Simulation summary

When the neutral copper vacancy in PtNiCu₂ intermetallic (#139) (32-atom cell) is calculated with PBEsol, the spin polarisation in the vicinity of the Fermi level is -14.09 % and the largest atomic spin magnetic moment is 0.254 μB.